Computed values

Compound, System, Method, Remark, Result
a-Si:H supercell of composition H12Si108 (hydrogen atomic fraction 10%), "reaction Si-Si + H2S → Si-SH + H-Si of one molecule with one Si-Si bond, one bond picked for low E_TS, r = 2.35 Å, attacked Si coordination: 4 Si, leaving Si coordination: 4 Si at 99°/104°/119° to the bond", r2SCAN on r2SCAN+rVV10 geometries, "barely checked against measurements; a learned potential made the glass; some cells of the glass have a lower form; probably about 0.2 eV too low, to judge by coupled cluster on molecules; the highest of 2 saddles", transition-state energy relative to the gas-phase molecule and pristine glass 0.79 eV
Cu(dmap) adsorbed on Al/Cu-terminated η2-CuAl(001) (axes b < c < a), dmap: 1-dimethylamino-2-propoxide, rev-vdW-DF2, this method missed its lab check, "reaction energy of formation from solid copper and the gases CH4, H2O, NH3 and H2 2.68 eV"
gaseous Rh(EtCp)(cod), "name: (1,5-cyclooctadiene)(ethylcyclopentadienyl)rhodium", binary-encounter-Bethe (BEB) theory on G0W0 levels//ωB97X-D3(BJ), not checked against measurements, electron collisional ionisation rate coefficient in a Maxwellian plasma with kT_e = 2 eV 2.6e-15 m³/s; electron collisional ionisation rate coefficient in a Maxwellian plasma with kT_e = 3 eV 1.6e-14 m³/s; electron collisional ionisation rate coefficient in a Maxwellian plasma with kT_e = 5 eV 8.2e-14 m³/s; electron collisional ionisation rate coefficient in a Maxwellian plasma with kT_e = 10 eV 3.7e-13 m³/s
Q³ α-cristobalite SiO2(101) surface (4.9 SiOH nm⁻²), "band of the bend of OH bonded to Si (mixed with the Si-O stretch of OH bonded to Si; motion of the slab's own bonds; the highest in wavenumber of 3 such; one mode per cell) at the reacting site after the step Ta-O-H* + HfCl4 → Ta-O-HfCl3* + HCl (earlier: TaCl5 binds at O-H and loses Cl as HCl, then H2O replaces the grafted group's Cl with OH, releasing HCl (four times)), cell covering 1.6 square nanometres", rev-vdW-DF2, such values missed their lab check in r2SCAN+rVV10; the product may have lower forms, harmonic wavenumber 995 cm-1